{"compound": "Nb5Ga4", "space_group": "P63/mcm", "system": "r2SCAN structure", "method": "HSE06 + Boltzmann transport with a constant relaxation time", "remark": "the same calculation in r2SCAN missed its lab check on Hall coefficients for a constant mean free path; the mean Hall coefficient's sign depends on the scattering that is assumed", "ordinary weak-field Hall coefficient at 295 K (negative if electron-like) (field along a) [×10⁻¹⁰ m³/C]": 6.84, "ordinary weak-field Hall coefficient at 295 K (negative if electron-like) (field along c) [×10⁻¹⁰ m³/C]": -14.7, "ordinary weak-field Hall coefficient at 295 K (negative if electron-like) (averaged over directions) [×10⁻¹⁰ m³/C]": -0.327}
{"compound": "ScCd7", "space_group": "Cmcm", "system": "r2SCAN structure, axes a < c < b", "method": "r2SCAN + Boltzmann transport with a constant relaxation time", "remark": "this method missed its lab check on Hall coefficients for a constant mean free path; the mean Hall coefficient's sign depends on the scattering that is assumed", "ordinary weak-field Hall coefficient at 295 K (negative if electron-like) (field along a) [×10⁻¹⁰ m³/C]": -2.14, "ordinary weak-field Hall coefficient at 295 K (negative if electron-like) (field along b) [×10⁻¹⁰ m³/C]": -3.10, "ordinary weak-field Hall coefficient at 295 K (negative if electron-like) (field along c) [×10⁻¹⁰ m³/C]": -3.85, "ordinary weak-field Hall coefficient at 295 K (negative if electron-like) (averaged over directions) [×10⁻¹⁰ m³/C]": -3.03}
{"compound": "LaAuSn", "space_group": "P63mc", "system": "r2SCAN structure", "method": "r2SCAN+SOC + Boltzmann transport with a constant mean free path", "remark": "the same calculation in r2SCAN missed its lab check; its Fermi surface is small, so slight doping could change this greatly", "ordinary weak-field Hall coefficient at 295 K (negative if electron-like) (field along a) [×10⁻¹⁰ m³/C]": -35.4, "ordinary weak-field Hall coefficient at 295 K (negative if electron-like) (field along c) [×10⁻¹⁰ m³/C]": 239, "ordinary weak-field Hall coefficient at 295 K (negative if electron-like) (averaged over directions) [×10⁻¹⁰ m³/C]": 56.2}
{"compound": "YRh3B2", "space_group": "P6/mmm", "system": "r2SCAN structure", "method": "r2SCAN + Boltzmann transport with a constant relaxation time", "remark": "this method missed its lab check on Hall coefficients for a constant mean free path; a component's sign depends on the scattering that is assumed; so anisotropic that a polycrystal's value can lie far from the mean", "ordinary weak-field Hall coefficient at 295 K (negative if electron-like) (field along a) [×10⁻¹⁰ m³/C]": 1.52, "ordinary weak-field Hall coefficient at 295 K (negative if electron-like) (field along c) [×10⁻¹⁰ m³/C]": -1.91, "ordinary weak-field Hall coefficient at 295 K (negative if electron-like) (averaged over directions) [×10⁻¹⁰ m³/C]": 0.376}
{"compound": "NaPt3B", "space_group": "P6/mmm", "system": "r2SCAN structure", "method": "r2SCAN+SOC + Boltzmann transport with a constant mean free path", "remark": "the same calculation in r2SCAN missed its lab check; a component's sign depends on the scattering that is assumed", "ordinary weak-field Hall coefficient at 295 K (negative if electron-like) (field along a) [×10⁻¹⁰ m³/C]": -1.40, "ordinary weak-field Hall coefficient at 295 K (negative if electron-like) (field along c) [×10⁻¹⁰ m³/C]": 1.59, "ordinary weak-field Hall coefficient at 295 K (negative if electron-like) (averaged over directions) [×10⁻¹⁰ m³/C]": -0.404}
{"compound": "Sc2Ru12P7", "space_group": "P-6", "system": "r2SCAN structure", "method": "r2SCAN + Boltzmann transport with a constant mean free path", "remark": "this method missed its lab check; so anisotropic that a polycrystal's value can lie far from the mean", "ordinary weak-field Hall coefficient at 295 K (negative if electron-like) (field along a) [×10⁻¹⁰ m³/C]": 4.97, "ordinary weak-field Hall coefficient at 295 K (negative if electron-like) (field along c) [×10⁻¹⁰ m³/C]": 5.98, "ordinary weak-field Hall coefficient at 295 K (negative if electron-like) (averaged over directions) [×10⁻¹⁰ m³/C]": 5.31}
{"compound": "PtIn", "space_group": "C2/m", "system": "r2SCAN structure, axes b < c < a", "method": "HSE06 + Boltzmann transport with a constant relaxation time", "remark": "the same calculation in r2SCAN missed its lab check on Hall coefficients for a constant mean free path; so anisotropic that a polycrystal's value can lie far from the mean", "ordinary weak-field Hall coefficient at 295 K (negative if electron-like) (averaged over directions) [×10⁻¹⁰ m³/C]": 1.55}
{"compound": "LaNi4B", "space_group": "P6/mmm", "system": "r2SCAN structure", "method": "HSE06 + Boltzmann transport with a constant relaxation time", "remark": "the same calculation in r2SCAN missed its lab check on Hall coefficients for a constant mean free path; so anisotropic that a polycrystal's value can lie far from the mean", "ordinary weak-field Hall coefficient at 295 K (negative if electron-like) (field along a) [×10⁻¹⁰ m³/C]": 3.28, "ordinary weak-field Hall coefficient at 295 K (negative if electron-like) (field along c) [×10⁻¹⁰ m³/C]": 8.19, "ordinary weak-field Hall coefficient at 295 K (negative if electron-like) (averaged over directions) [×10⁻¹⁰ m³/C]": 4.91}
{"compound": "CaPtP", "space_group": "Pmc21", "system": "r2SCAN structure, axes a < c < b", "method": "PBEsol + Boltzmann transport with a constant mean free path", "remark": "the same calculation in r2SCAN missed its lab check; it has a gap, or nearly one, in some functional, so may be no metal; a component's sign depends on the scattering that is assumed; so anisotropic that a polycrystal's value can lie far from the mean", "ordinary weak-field Hall coefficient at 295 K (negative if electron-like) (field along a) [×10⁻¹⁰ m³/C]": 48.4, "ordinary weak-field Hall coefficient at 295 K (negative if electron-like) (field along b) [×10⁻¹⁰ m³/C]": 31.6, "ordinary weak-field Hall coefficient at 295 K (negative if electron-like) (field along c) [×10⁻¹⁰ m³/C]": -46.0, "ordinary weak-field Hall coefficient at 295 K (negative if electron-like) (averaged over directions) [×10⁻¹⁰ m³/C]": 11.4}
{"compound": "Hf6PtAl2", "space_group": "P-62m", "system": "r2SCAN structure", "method": "r2SCAN + Boltzmann transport with a constant mean free path", "remark": "this method missed its lab check; so anisotropic that a polycrystal's value can lie far from the mean", "ordinary weak-field Hall coefficient at 295 K (negative if electron-like) (field along a) [×10⁻¹⁰ m³/C]": -2.96, "ordinary weak-field Hall coefficient at 295 K (negative if electron-like) (field along c) [×10⁻¹⁰ m³/C]": 18.9, "ordinary weak-field Hall coefficient at 295 K (negative if electron-like) (averaged over directions) [×10⁻¹⁰ m³/C]": 4.34}
{"compound": "LuRhIn", "space_group": "Pnma", "system": "r2SCAN structure, axes b < a < c", "method": "HSE06 + Boltzmann transport with a constant relaxation time", "remark": "the same calculation in r2SCAN missed its lab check on Hall coefficients for a constant mean free path; so anisotropic that a polycrystal's value can lie far from the mean", "ordinary weak-field Hall coefficient at 295 K (negative if electron-like) (field along a) [×10⁻¹⁰ m³/C]": 4.05, "ordinary weak-field Hall coefficient at 295 K (negative if electron-like) (field along b) [×10⁻¹⁰ m³/C]": 6.62, "ordinary weak-field Hall coefficient at 295 K (negative if electron-like) (field along c) [×10⁻¹⁰ m³/C]": 3.04, "ordinary weak-field Hall coefficient at 295 K (negative if electron-like) (averaged over directions) [×10⁻¹⁰ m³/C]": 4.57}
{"compound": "Pt5Al3", "space_group": "Pbam", "system": "r2SCAN structure, axes c < a < b", "method": "HSE06 + Boltzmann transport with a constant relaxation time", "remark": "the same calculation in r2SCAN missed its lab check on Hall coefficients for a constant mean free path", "ordinary weak-field Hall coefficient at 295 K (negative if electron-like) (field along a) [×10⁻¹⁰ m³/C]": -6.86, "ordinary weak-field Hall coefficient at 295 K (negative if electron-like) (field along b) [×10⁻¹⁰ m³/C]": -2.18, "ordinary weak-field Hall coefficient at 295 K (negative if electron-like) (field along c) [×10⁻¹⁰ m³/C]": -2.45, "ordinary weak-field Hall coefficient at 295 K (negative if electron-like) (averaged over directions) [×10⁻¹⁰ m³/C]": -3.83}
{"compound": "LuRu2Si2", "space_group": "I4/mmm", "system": "r2SCAN structure", "method": "HSE06 + Boltzmann transport with a constant relaxation time", "remark": "the same calculation in r2SCAN missed its lab check on Hall coefficients for a constant mean free path", "ordinary weak-field Hall coefficient at 295 K (negative if electron-like) (field along a) [×10⁻¹⁰ m³/C]": 2.20, "ordinary weak-field Hall coefficient at 295 K (negative if electron-like) (field along c) [×10⁻¹⁰ m³/C]": -0.234, "ordinary weak-field Hall coefficient at 295 K (negative if electron-like) (averaged over directions) [×10⁻¹⁰ m³/C]": 1.39}
{"compound": "Sc3GaC", "space_group": "Pm-3m", "system": "r2SCAN structure", "method": "PBEsol + Boltzmann transport with a constant relaxation time", "remark": "the same calculation in r2SCAN missed its lab check on Hall coefficients for a constant mean free path; its Fermi surface is small, so slight doping could change this greatly", "ordinary weak-field Hall coefficient at 295 K (negative if electron-like) [×10⁻¹⁰ m³/C]": -308}
{"compound": "Hf5ZnSb3", "space_group": "P63/mcm", "system": "r2SCAN structure", "method": "LAK + Boltzmann transport with a constant mean free path", "remark": "the same calculation in r2SCAN missed its lab check", "ordinary weak-field Hall coefficient at 295 K (negative if electron-like) (field along a) [×10⁻¹⁰ m³/C]": 6.07, "ordinary weak-field Hall coefficient at 295 K (negative if electron-like) (field along c) [×10⁻¹⁰ m³/C]": -11.6, "ordinary weak-field Hall coefficient at 295 K (negative if electron-like) (averaged over directions) [×10⁻¹⁰ m³/C]": 0.165}
{"compound": "BaAu2Sn2", "space_group": "P4/nmm", "system": "r2SCAN structure", "method": "r2SCAN + Boltzmann transport with a constant mean free path", "remark": "this method missed its lab check; so anisotropic that a polycrystal's value can lie far from the mean", "ordinary weak-field Hall coefficient at 295 K (negative if electron-like) (field along a) [×10⁻¹⁰ m³/C]": 4.28, "ordinary weak-field Hall coefficient at 295 K (negative if electron-like) (field along c) [×10⁻¹⁰ m³/C]": -1.65, "ordinary weak-field Hall coefficient at 295 K (negative if electron-like) (averaged over directions) [×10⁻¹⁰ m³/C]": 2.30}
{"compound": "Na2Li5Sn4", "space_group": "R-3m", "system": "r2SCAN structure", "method": "r2SCAN + Boltzmann transport with a constant relaxation time", "remark": "this method missed its lab check on Hall coefficients for a constant mean free path; so anisotropic that a polycrystal's value can lie far from the mean; numerically unsure, as it hardly conducts in one direction", "ordinary weak-field Hall coefficient at 295 K (negative if electron-like) (field along a) [×10⁻¹⁰ m³/C]": -1.03, "ordinary weak-field Hall coefficient at 295 K (negative if electron-like) (field along c) [×10⁻¹⁰ m³/C]": -1.98, "ordinary weak-field Hall coefficient at 295 K (negative if electron-like) (averaged over directions) [×10⁻¹⁰ m³/C]": -1.35}
{"compound": "BaCu4As2", "space_group": "R-3m", "system": "r2SCAN structure", "method": "PBEsol + Boltzmann transport with a constant mean free path", "remark": "the same calculation in r2SCAN missed its lab check", "ordinary weak-field Hall coefficient at 295 K (negative if electron-like) (field along a) [×10⁻¹⁰ m³/C]": -6.80, "ordinary weak-field Hall coefficient at 295 K (negative if electron-like) (field along c) [×10⁻¹⁰ m³/C]": 7.25, "ordinary weak-field Hall coefficient at 295 K (negative if electron-like) (averaged over directions) [×10⁻¹⁰ m³/C]": -2.11}
{"compound": "LiIrGa2", "space_group": "Fm-3m", "method": "RPBE + Boltzmann transport with electron-phonon scattering", "remark": "the same calculation in r2SCAN missed its lab check on Hall coefficients for a constant mean free path", "ordinary weak-field Hall coefficient at 295 K (negative if electron-like) [×10⁻¹⁰ m³/C]": 1.17, "phonon-limited Hall mobility at 295 K [cm²/(V s)]": 5.8}
{"compound": "TaSe3", "space_group": "P21/m", "system": "r2SCAN structure, axes b < a < c", "method": "HSE06 + Boltzmann transport with a constant relaxation time", "remark": "the same calculation in r2SCAN missed its lab check on Hall coefficients for a constant mean free path; without dispersion, so weakly bound layers or chains may lie too far apart; its Fermi surface is small, so slight doping could change this greatly; the mean Hall coefficient's sign depends on the scattering that is assumed; so anisotropic that a polycrystal's value can lie far from the mean", "ordinary weak-field Hall coefficient at 295 K (negative if electron-like) (averaged over directions) [×10⁻¹⁰ m³/C]": -477}
{"compound": "Lu3TlC", "space_group": "Pm-3m", "system": "r2SCAN structure", "method": "r2SCAN+SOC + Boltzmann transport with a constant mean free path", "remark": "the same calculation in r2SCAN missed its lab check; its Fermi surface is small, so slight doping could change this greatly", "ordinary weak-field Hall coefficient at 295 K (negative if electron-like) [×10⁻¹⁰ m³/C]": -319}
{"compound": "Lu2ReC2", "space_group": "Pnma", "system": "r2SCAN structure, axes b < a < c", "method": "HSE06 + Boltzmann transport with a constant mean free path", "remark": "the same calculation in r2SCAN missed its lab check", "ordinary weak-field Hall coefficient at 295 K (negative if electron-like) (field along a) [×10⁻¹⁰ m³/C]": -2.29, "ordinary weak-field Hall coefficient at 295 K (negative if electron-like) (field along b) [×10⁻¹⁰ m³/C]": 14.0, "ordinary weak-field Hall coefficient at 295 K (negative if electron-like) (field along c) [×10⁻¹⁰ m³/C]": -0.928, "ordinary weak-field Hall coefficient at 295 K (negative if electron-like) (averaged over directions) [×10⁻¹⁰ m³/C]": 3.60}
{"compound": "Pd5HgSe", "space_group": "P4/mmm", "system": "r2SCAN structure", "method": "r2SCAN + Boltzmann transport with a constant relaxation time", "remark": "this method missed its lab check on Hall coefficients for a constant mean free path; a component's sign depends on the scattering that is assumed", "ordinary weak-field Hall coefficient at 295 K (negative if electron-like) (field along a) [×10⁻¹⁰ m³/C]": 4.57, "ordinary weak-field Hall coefficient at 295 K (negative if electron-like) (field along c) [×10⁻¹⁰ m³/C]": 0.739, "ordinary weak-field Hall coefficient at 295 K (negative if electron-like) (averaged over directions) [×10⁻¹⁰ m³/C]": 3.29}
{"compound": "YPt2In", "space_group": "P63/mmc", "system": "r2SCAN structure", "method": "r2SCAN+SOC + Boltzmann transport with a constant relaxation time", "remark": "the same calculation in r2SCAN missed its lab check on Hall coefficients for a constant mean free path; the mean Hall coefficient's sign depends on the scattering that is assumed", "ordinary weak-field Hall coefficient at 295 K (negative if electron-like) (field along a) [×10⁻¹⁰ m³/C]": -0.880, "ordinary weak-field Hall coefficient at 295 K (negative if electron-like) (field along c) [×10⁻¹⁰ m³/C]": 2.96, "ordinary weak-field Hall coefficient at 295 K (negative if electron-like) (averaged over directions) [×10⁻¹⁰ m³/C]": 0.401}